Computed values

Crystal; Case; Functional; Closest Au-Cu separation at the solute atom [Å]; Bader charge of the Au solute [e]; Voronoi polyhedral volume of the Au solute atom [Å3]
Au impurity at the Sigma 11 (113) symmetric tilt boundary about [1-10] in fcc Cu; most stable solute configuration, Γ = 1/0.85 atoms/nm²; r2SCAN meta-GGA; 2.60; -0.56; 13.1